Calculated properties

- fluorinated bixbyite Y2O3(111), with 3.1 F per nm², reaction Y* + 3 F* + 3 CH4(g) → Y vacancy + Y(CH3)3(g) + 3 HF(g) at a top Y atom (originally bonded to 3 O and 3 F), 1.94 nm² cell: HSE06-D3(BJ)//r2SCAN+rVV10 (remark: r2SCAN+rVV10 missed its lab check on which materials etch) ΔE_rxn per atom removed (overall reaction) 16.51 eV
- bulk MgF2 crystal (space group P42/mnm), etch reaction MgF2(s) + DME(g) → MgF2(DME)(g) (DME = 1,2-dimethoxyethane): r2SCAN+rVV10 ΔE_rxn per atom removed (overall reaction) 2.55 eV
- am-Al2O3 with 7.2 F per nm² of surface, reaction Al* + 3 F* + Hhfac(g) → Al vacancy + AlF2(hfac)(g) + HF(g) at a top Al atom (originally bonded to 2 O and 2 F), surface unit cell of 1.11 nm²: RPBE//r2SCAN+rVV10 (remark: r2SCAN+rVV10 missed its lab check on which materials etch; one patch of a glass that a learned potential made; the surface is metastable, as it has a lower form) ΔE_rxn per atom removed (overall reaction) 1.10 eV
- amorphous HfOF2 (a-HfOF2), reaction Hf* + 4 F* + CH4(g) → Hf vacancy + HfF3(CH3)(g) + HF(g) at a top Hf atom (originally bonded to 6 F), surface unit cell of 1.39 nm²: rev-vdW-DF2//r2SCAN+rVV10 (remark: r2SCAN+rVV10 missed its lab check on which materials etch; one site of one small amorphous model) ΔE_rxn per atom removed (overall reaction) 4.46 eV